Calculated properties

Within r²SCAN+rVV10, Pb2SnSSe2 in P-3m1 (remark: doubtful: it includes the strain energy of another functional's geometry) is found to have a formation energy of -0.62 eV/atom.